Ti₅O₉ in C2/m, No. 12 (spin-orbit: if heavy) was studied in isotropic Eliashberg theory in r²SCAN, where its superconducting critical temperature T_c from the isotropic Eliashberg equations equals 4.0 K.
Within isotropic Eliashberg theory in r²SCAN, TiVC2 in Fd-3m is found to have a superconducting critical temperature T_c from the isotropic Eliashberg equations of 4.5 K.